Computed values

According to DFT (r2SCAN), Sc3TiRu4 in R-3m has a principal component of the electric field gradient at the titanium site of -0.17 ×10²¹ V/m², an EFG asymmetry (Ti) of 0.00, a Ti NQCC (absolute value) of 1.01 MHz and a Ti NQR frequency ν_NQR (highest line) of 0.217 MHz.
According to DFT (r2SCAN), Al2Ge2O7 in C2/c has a principal component of the electric field gradient at the aluminum site of -2.13 ×10²¹ V/m², an EFG asymmetry (Al) of 0.35, an Al NQCC (absolute value) of 7.56 MHz, an Al NQR frequency ν_NQR (highest line) of 2.22 MHz, a principal component of the electric field gradient at the germanium site of -5.41 ×10²¹ V/m² and an EFG asymmetry (Ge) of 0.23.
According to DFT (r2SCAN), LaPt2SnSi in P4/nmm has a principal component of the electric field gradient at the lanthanum site of 7.64 ×10²¹ V/m², an EFG asymmetry (La) of 0.00, a La NQCC (absolute value) of 38.1 MHz, a La NQR frequency ν_NQR (highest line) of 8.16 MHz, a principal component of the electric field gradient at the tin site of -13.3 ×10²¹ V/m² and an EFG asymmetry (Sn) of 0.00.
According to DFT (r2SCAN), MoFeAs in Pnma has a principal component of the electric field gradient at the molybdenum site of -5.21 ×10²¹ V/m², an EFG asymmetry (Mo) of 0.16, a Mo NQCC (absolute value) of 2.77 MHz, a Mo NQR frequency ν_NQR (highest line) of 0.828 MHz, a principal component of the electric field gradient at the iron site of 2.00 ×10²¹ V/m² and an EFG asymmetry (Fe) of 0.35.
According to DFT (r2SCAN), TiPd2Pt3 in Cmmm has a principal component of the electric field gradient at the titanium site of 1.00 ×10²¹ V/m², an EFG asymmetry (Ti) of 0.43, a Ti NQCC (absolute value) of 5.96 MHz, a Ti NQR frequency ν_NQR (highest line) of 1.25 MHz, a principal component of the electric field gradient at the palladium site of -4.55 ×10²¹ V/m² and an EFG asymmetry (Pd) of 0.07.
At the DFT (r2SCAN) level, Ta3PdAg in I4mm shows a principal component of the electric field gradient at the palladium site of -5.91 ×10²¹ V/m², an EFG asymmetry (Pd) of 0.00, a Pd NQCC (absolute value) of 94.3 MHz, a Pd NQR frequency ν_NQR (highest line) of 28.3 MHz, a principal component of the electric field gradient at the silver site of -2.83 ×10²¹ V/m² and an EFG asymmetry (Ag) of 0.00.
According to DFT (r2SCAN), MnPd5S in P4/mmm has a principal component of the electric field gradient at the manganese site of -0.16 ×10²¹ V/m², an EFG asymmetry (Mn) of 0.00, a Mn NQCC (absolute value) of 1.28 MHz, a Mn NQR frequency ν_NQR (highest line) of 0.385 MHz, a principal component of the electric field gradient at the sulfur site of 0.67 ×10²¹ V/m² and an EFG asymmetry (S) of 0.00.
According to DFT (r2SCAN), CaMg2Cu9 in R-3m has a principal component of the electric field gradient at the calcium site of 1.65 ×10²¹ V/m², an EFG asymmetry (Ca) of 0.00, a Ca NQCC (absolute value) of 1.63 MHz, a Ca NQR frequency ν_NQR (highest line) of 0.349 MHz and a principal component of the electric field gradient at the magnesium site of 0.03 ×10²¹ V/m².
At the r2SCAN+rVV10 level, La4BiTeSe2 in P2/m shows a principal component of the electric field gradient at the bismuth site of 1.93 ×10²¹ V/m², an EFG asymmetry (Bi) of 0.21, a Bi NQCC (absolute value) of 19.7 MHz, a Bi NQR frequency ν_NQR (highest line) of 3.27 MHz, a principal component of the electric field gradient at the tellurium site of 2.59 ×10²¹ V/m² and an EFG asymmetry (Te) of 0.83.
According to DFT (r2SCAN), CrAsSe in P213 has a principal component of the electric field gradient at the chromium site of -0.26 ×10²¹ V/m², an EFG asymmetry (Cr) of 0.00, a Cr NQCC (absolute value) of 0.960 MHz, a Cr NQR frequency ν_NQR (highest line) of 0.480 MHz, a principal component of the electric field gradient at the arsenic site of 34.8 ×10²¹ V/m² and an EFG asymmetry (As) of 0.00.
At the DFT (r2SCAN) level, ZrTa2Co9 in R-3m shows a principal component of the electric field gradient at the zirconium site of 6.73 ×10²¹ V/m², an EFG asymmetry (Zr) of 0.00, a Zr NQCC (absolute value) of 28.7 MHz, a Zr NQR frequency ν_NQR (highest line) of 8.60 MHz, a principal component of the electric field gradient at the tantalum site of 14.1 ×10²¹ V/m² and an EFG asymmetry (Ta) of 0.00.
According to DFT (r2SCAN), TmNi2B2C in I4/mmm has a principal component of the electric field gradient at the nickel site of 2.37 ×10²¹ V/m², an EFG asymmetry (Ni) of 0.00, a Ni NQCC (absolute value) of 9.29 MHz, a Ni NQR frequency ν_NQR (highest line) of 4.65 MHz, a principal component of the electric field gradient at the boron site of -1.32 ×10²¹ V/m² and an EFG asymmetry (B) of 0.00.
At the DFT (r2SCAN) level, Hf2ZrTaN in P4/mmm shows a principal component of the electric field gradient at the hafnium site of -26.0 ×10²¹ V/m², an EFG asymmetry (Hf) of 0.02, a Hf NQCC (absolute value) of 2119 MHz, a Hf NQR frequency ν_NQR (highest line) of 454 MHz, a principal component of the electric field gradient at the zirconium site of -9.70 ×10²¹ V/m² and an EFG asymmetry (Zr) of 0.00.
At the r2SCAN+U level, Ag2CuCoF6 in P21/c shows a principal component of the electric field gradient at the silver site of -2.99 ×10²¹ V/m², an EFG asymmetry (Ag) of 0.75, a principal component of the electric field gradient at the copper site of 25.7 ×10²¹ V/m², an EFG asymmetry (Cu) of 0.31, a Cu NQCC (absolute value) of 137 MHz and a Cu NQR frequency ν_NQR (highest line) of 69.3 MHz.
According to DFT (r2SCAN), Ca2Ga2Si in C2/m has a principal component of the electric field gradient at the silicon site of -1.45 ×10²¹ V/m² and an EFG asymmetry (Si) of 0.17.
At the DFT (r2SCAN) level, TiMnAs in Pnma shows a principal component of the electric field gradient at the titanium site of -1.66 ×10²¹ V/m², an EFG asymmetry (Ti) of 0.17, a Ti NQCC (absolute value) of 9.90 MHz, a Ti NQR frequency ν_NQR (highest line) of 2.12 MHz, a principal component of the electric field gradient at the manganese site of 2.14 ×10²¹ V/m² and an EFG asymmetry (Mn) of 0.73.
At the r2SCAN+rVV10 level, Sr2Pd2Sb3 in Cmcm shows a principal component of the electric field gradient at the palladium site of 1.12 ×10²¹ V/m², an EFG asymmetry (Pd) of 0.30, a Pd NQCC (absolute value) of 17.8 MHz and a Pd NQR frequency ν_NQR (highest line) of 5.26 MHz.
At the DFT (r2SCAN) level, BaIrAl2 in R3m shows a principal component of the electric field gradient at the barium site of -22.3 ×10²¹ V/m², an EFG asymmetry (Ba) of 0.00, a Ba NQCC (absolute value) of 127 MHz and a Ba NQR frequency ν_NQR (highest line) of 63.7 MHz.
At the DFT (r2SCAN) level, CaRh2Ga2B in P4/mmm shows a principal component of the electric field gradient at the calcium site of -0.99 ×10²¹ V/m², an EFG asymmetry (Ca) of 0.00, a Ca NQCC (absolute value) of 0.977 MHz, a Ca NQR frequency ν_NQR (highest line) of 0.209 MHz, a principal component of the electric field gradient at the rhodium site of 5.77 ×10²¹ V/m² and an EFG asymmetry (Rh) of 0.15.
According to DFT (r2SCAN), TiMoB2 in Pmc21 has a principal component of the electric field gradient at the titanium site of 1.12 ×10²¹ V/m², an EFG asymmetry (Ti) of 0.11, a Ti NQCC (absolute value) of 6.69 MHz, a Ti NQR frequency ν_NQR (highest line) of 1.43 MHz, a principal component of the electric field gradient at the molybdenum site of 3.28 ×10²¹ V/m² and an EFG asymmetry (Mo) of 0.03.
At the DFT (r2SCAN) level, Fe5SiC in Cmc21 shows a principal component of the electric field gradient at the silicon site of 2.33 ×10²¹ V/m² and an EFG asymmetry (Si) of 0.96.
At the DFT (r2SCAN) level, Th(SO4)(OH)2 in Pnma shows a principal component of the electric field gradient at the thorium site of 20.5 ×10²¹ V/m², an EFG asymmetry (Th) of 0.10, a Th NQCC (absolute value) of 1543 MHz, a Th NQR frequency ν_NQR (highest line) of 462 MHz, a principal component of the electric field gradient at the hydrogen site of 4.18 ×10²¹ V/m² and an EFG asymmetry (H) of 0.03.
According to DFT (r2SCAN), Ti3Cu2Ga in P4/mmm has a principal component of the electric field gradient at the copper site of -2.97 ×10²¹ V/m², an EFG asymmetry (Cu) of 0.00, a Cu NQCC (absolute value) of 15.8 MHz, a Cu NQR frequency ν_NQR (highest line) of 7.91 MHz, a principal component of the electric field gradient at the gallium site of -8.40 ×10²¹ V/m² and an EFG asymmetry (Ga) of 0.00.
According to DFT (r2SCAN), CsNa2Cd2F7 in I4/mmm has a principal component of the electric field gradient at the cesium site of -3.10 ×10²¹ V/m², an EFG asymmetry (Cs) of 0.00, a Cs NQCC (absolute value) of 0.257 MHz, a Cs NQR frequency ν_NQR (highest line) of 0.055 MHz, a principal component of the electric field gradient at the sodium site of 0.54 ×10²¹ V/m² and an EFG asymmetry (Na) of 0.00.
According to DFT (r2SCAN), SrFePdAl5 in Imm2 has a principal component of the electric field gradient at the strontium site of 5.71 ×10²¹ V/m², an EFG asymmetry (Sr) of 0.10, a Sr NQCC (absolute value) of 42.1 MHz, a Sr NQR frequency ν_NQR (highest line) of 7.02 MHz, a principal component of the electric field gradient at the iron site of 2.57 ×10²¹ V/m² and an EFG asymmetry (Fe) of 0.64.
At the r2SCAN+rVV10 level, Cs2HgF in C2/m shows a principal component of the electric field gradient at the fluorine site of 0.25 ×10²¹ V/m² and an EFG asymmetry (F) of 0.29.
According to DFT (r2SCAN), YZn11Al in C2/m has a principal component of the electric field gradient at the yttrium site of 1.02 ×10²¹ V/m², an EFG asymmetry (Y) of 0.17, a principal component of the electric field gradient at the aluminum site of -0.62 ×10²¹ V/m², an EFG asymmetry (Al) of 0.54, an Al NQCC (absolute value) of 2.18 MHz and an Al NQR frequency ν_NQR (highest line) of 0.624 MHz.
At the DFT (r2SCAN) level, La6MgZn5 in Immm shows a principal component of the electric field gradient at the magnesium site of -0.12 ×10²¹ V/m², an EFG asymmetry (Mg) of 0.28, a Mg NQCC (absolute value) of 0.591 MHz and a Mg NQR frequency ν_NQR (highest line) of 0.175 MHz.
According to DFT (r2SCAN), Cu2FeGeS4 in I-4 has a principal component of the electric field gradient at the sulfur site of 12.2 ×10²¹ V/m², an EFG asymmetry (S) of 0.06, a S NQCC (absolute value) of 20.4 MHz and a S NQR frequency ν_NQR (highest line) of 10.2 MHz.
At the DFT (r2SCAN) level, Co4GeB in Pnma shows a principal component of the electric field gradient at the germanium site of 10.2 ×10²¹ V/m², an EFG asymmetry (Ge) of 0.97, a Ge NQCC (absolute value) of 48.3 MHz, a Ge NQR frequency ν_NQR (highest line) of 7.39 MHz, a principal component of the electric field gradient at the boron site of 0.29 ×10²¹ V/m² and an EFG asymmetry (B) of 0.44.
At the DFT (r2SCAN) level, GeO2 in P6322 shows a principal component of the electric field gradient at the germanium site of 0.043 ×10²¹ V/m², an EFG asymmetry (Ge) of 0.00, a Ge NQCC (absolute value) of 0.203 MHz and a Ge NQR frequency ν_NQR (highest line) of 0.034 MHz.
According to DFT (r2SCAN), SrMg2O3 in Immm has a principal component of the electric field gradient at the strontium site of 4.12 ×10²¹ V/m², an EFG asymmetry (Sr) of 0.12, a Sr NQCC (absolute value) of 30.4 MHz, a Sr NQR frequency ν_NQR (highest line) of 5.06 MHz, a principal component of the electric field gradient at the magnesium site of 0.96 ×10²¹ V/m² and an EFG asymmetry (Mg) of 0.12.